Simulation summary

hydrogenated amorphous silicon carbon nitride (SiCN:H) with 39 at.% H (model composition Si36N22C28H54), reaction Si-CH3 + H2 → Si-H + CH4 of one molecule with one Si-CH3 bond, at a representative 1.88 Å Si–C bond, with the attacked Si coordinated by 4 C, and the leaving C by 3 H and 1 Si at 107°, 113° and 115° to that bond
functional: PBE0-D3(BJ) on r2SCAN+rVV10 geometries
remark: the glass is a bond-switching model
calculated Eg (Γ point, unreacted cell without the molecule): 5.41 eV
calculated Eg(Γ) of the cell in the reactant complex: 5.41 eV
calculated transition-state band gap at Γ: 5.43 eV
calculated Eg(Γ) of the product cell: 5.38 eV

α-cristobalite SiO2(101) with 4.9 Q³ silanols per nm², reaction O-H* + MoO2Cl2 → O-MoO2Cl* + HCl at a full inhibitor layer of (dimethylamino)trimethylsilane (bound by SiMe3(NMe2) + H* → SiC3H9* + C2H7N; 2.5 per nm²), slab cell with a surface area of 1.63 nm²
functional: r2SCAN+rVV10
remark: not checked against measurements
TS energy relative to separated reactants: 0.54 eV
activation barrier from the adsorbed state: 0.96 eV
reaction energy to the adsorbed products, relative to the separated reactants: 0.07 eV
net reaction energy with reactants and products at infinite separation: 0.07 eV

diffusion of the pair of substitutional Ge and a vacancy on Si sites along the Σ5 (310)[001] symmetric tilt grain boundary in diamond-cubic Si, net charge 0 e
functional: r²SCAN
remark: not checked against measurements; not relaxed in its magnetic state
activation energy for migration along [001]: 2.44 eV
lowest-direction migration energy relative to bulk: 1.83 eV
migration barrier in the easiest direction minus the bulk's, plus the segregation energy: 0.17 eV

Si2N2O in Cmc21, O on N's site next to a vacancy of Si, charge 0, spin 1/2, about C1 symmetry, nucleus: Si with 1 O at 1.62 Å and 3 N at 1.70 to 1.89 Å, 3.08 Å from the atom with the most spin
functional: r2SCAN on HSE06 geometries
atomic spin population (Voronoi partitioning): 0.018 electrons

indium gallium zinc oxide (InGaZnO4) in P2/m, V_{Zn}–Si_{Ga} center, Ga and Zn ordered in rows, charge 0, spin 1/2, about C1 symmetry, nucleus: O with 2 Ga at 1.87 to 2.18 Å and 2 Zn at 2.01 to 2.03 Å, 2.54 Å from the atom with the most spin
functional: HSE
remark: this charge is never the stable one
p-orbital spin population in the atom's PAW sphere: 0.067 electrons

In-Ga-Zn oxide (amorphous, 10:1:1 metal atomic ratio), O atom (neighbours Ga at 1.92 Å (which has 5 O), In at 2.12 Å (5 O), In at 2.22 Å (5 O), In at 2.43 Å (6 O)), quenched structure 2, no defects
functional: HSE06 ΔSCF on r2SCAN geometries
remark: not checked against measurements; a learned potential made the glass
O 1s core-level shift (CLS) from the mean O binding energy in the pristine film: 0.26 eV

a free-standing (112) film of 8 cation layers cut from tetragonal (P42/nmc) ZrO2, indexed on a 3.6 × 3.6 × 5.2 Å cell, with 1 × (O added as a peroxide) on each face per 37 Å² cell
functional: r2SCAN+rVV10
remark: not checked against measurements
separation of cation layers 1 and 2 (layer 1 outermost, mean of the two faces): 1.552 Å
separation of cation layers 2 and 3 (layer 1 outermost, mean of the two faces): 1.933 Å
separation of cation layers 3 and 4 (layer 1 outermost, mean of the two faces): 1.841 Å
separation of cation layers 4 and 5 (layer 1 outermost, mean of the two faces): 1.770 Å

N2 adsorbed on AlN(0001), with NH2 on three in four of the top Al atoms and NH3 on the rest, coverage 1.00 per nm², intact
functional: ωB97M-V//r2SCAN+rVV10
remark: not checked against measurements; the slab has an unscreened polarization field
Ead (negative values indicate attraction to the surface): -0.11 eV

reaction Rh(EtCp)(chd)* + O* → Rh(EtCp)* + cyclo[CH(O)CH2CH2CHCHCH]* on Rh(111), chd: 1,3-cyclohexadiene
functional: r2SCAN+rVV10//rev-vdW-DF2
remark: the same calculation in rev-vdW-DF2 missed its lab check; the path may rise further; only an estimate, as no saddle converged; the slab's lower magnetic state isn't used
activation energy relative to the separately adsorbed reactants: 0.80 eV

single gas-phase pair of neutral Te and Pb atoms, lowest-lying state found, unrestricted orbitals
functional: scalar-relativistic r2SCAN
⟨S²⟩(R = 1.5 Å): 0.00
⟨S²⟩(R = 1.6 Å): 0.00
⟨S²⟩(R = 1.8 Å): 0.00
⟨S²⟩(R = 2 Å): 0.00
⟨S²⟩(R = 2.2 Å): 0.00
⟨S²⟩(R = 2.4 Å): 0.00

dissociative (e,2e) reaction of gas-phase GeFCl leading to neutral GeCl and the F⁺ ion
functional: r2SCAN-D4//ωB97X-D3(BJ)
remark: not checked against measurements
0 K thermochemical threshold energy: 22.97 eV

freestanding ZrO2 membrane with (101) faces and 6 cation layers, derived from the tetragonal P42/nmc polymorph, indices referred to a 3.6 × 3.6 × 5.2 Å cell, clean surfaces, 2 Al substituting for Zr and 1 O vacancy per 45 Å² surface cell, dopants in the top cation layer
functional: r2SCAN+rVV10
remark: this method missed its lab check; the doped film is only metastable with the dopants in the middle
Al segregation energy ΔE_seg (mid-film reference, negative when energetically preferred): -0.670 eV per Al